1. MoSi2-type FeAl2, double counting: fixed, kelvin: 600: r2SCAN+DMFT at 600 K with a fixed double counting, paramagnetic Eg (DMFT, paramagnetic) 0.0 eV, largest dynamically screened local magnetic moment along a single axis in the paramagnetic phase (DMFT) 0.03 Bohr magnetons, largest equal-time local moment ⟨m_z²⟩^(1/2) from dynamical mean-field theory (DMFT) 1.54 Bohr magnetons
2. MoRu4Ga3 in #139: r2SCAN+DMFT at 600 K with a fixed double counting, paramagnetic Eg (DMFT, paramagnetic) 0.0 eV, DFT+DMFT mass enhancement factor 1.13, coefficient of the T-linear electronic heat capacity per formula unit in DMFT 5.2 mJ/(mol K²), instantaneous local moment from dynamical mean-field theory 1.654 Bohr magnetons, long-time local moment from DMFT 0.04 Bohr magnetons
3. Mn2AlC in #194: PBEsol+DMFT at 600 K with a fixed double counting, paramagnetic Eg (DMFT, paramagnetic) 0.0 eV, DFT+DMFT mass enhancement factor 3.90, coefficient of the T-linear electronic heat capacity per formula unit in DMFT 104.4 mJ/(mol K²), largest equal-time local moment ⟨m_z²⟩^(1/2) from dynamical mean-field theory (DMFT) 2.39 Bohr magnetons, long-time local moment from DMFT 1.54 Bohr magnetons
4. MgVO3 in #63, double counting: following, bands: r2scan, kelvin: 600: r2SCAN+DMFT at 600 K with no U on the anions, paramagnetic Eg (DMFT, paramagnetic) 1.6 eV, largest dynamically screened local magnetic moment along a single axis in the paramagnetic phase (DMFT) 1.00 Bohr magnetons, largest equal-time local moment ⟨m_z²⟩^(1/2) from dynamical mean-field theory (DMFT) 1.64 Bohr magnetons
5. β1-NiZn: PBEsol+DMFT at 600 K with a fixed double counting, paramagnetic Eg (DMFT, paramagnetic) 0.0 eV, DFT+DMFT mass enhancement factor 1.26, coefficient of the T-linear electronic heat capacity per formula unit in DMFT 1.6 mJ/(mol K²), largest equal-time local moment ⟨m_z²⟩^(1/2) from dynamical mean-field theory (DMFT) 0.91 Bohr magnetons, largest dynamically screened local magnetic moment along a single axis in the paramagnetic phase (DMFT) 0.03 Bohr magnetons
6. Mn2NiPtSb2 in #160: PBEsol+DMFT at 600 K with a fixed double counting, paramagnetic Eg (DMFT, paramagnetic) 0.0 eV, largest equal-time local moment ⟨m_z²⟩^(1/2) from dynamical mean-field theory (DMFT) 3.99 Bohr magnetons, largest dynamically screened local magnetic moment along a single axis in the paramagnetic phase (DMFT) 3.89 Bohr magnetons
7. Mg3IrO6 in #146, double counting: following, bands: pbesol, kelvin: 600: PBEsol+DMFT at 600 K, paramagnetic Eg (DMFT, paramagnetic) 0.4 eV, long-time local moment from DMFT 1.98 Bohr magnetons, instantaneous local moment from dynamical mean-field theory 2.37 Bohr magnetons
8. Co3Pd in #194: PBEsol+DMFT at 600 K with a fixed double counting, paramagnetic Eg (DMFT, paramagnetic) 0.0 eV, DFT+DMFT mass enhancement factor 2.78, coefficient of the T-linear electronic heat capacity per formula unit in DMFT 99.8 mJ/(mol K²), largest equal-time local moment ⟨m_z²⟩^(1/2) from dynamical mean-field theory (DMFT) 1.72 Bohr magnetons, largest dynamically screened local magnetic moment along a single axis in the paramagnetic phase (DMFT) 1.10 Bohr magnetons